HSE06 predicts that the (100) surface of BaCu8P4 (P-1) (15.1 Å film) has an electron work function of 4.8 eV.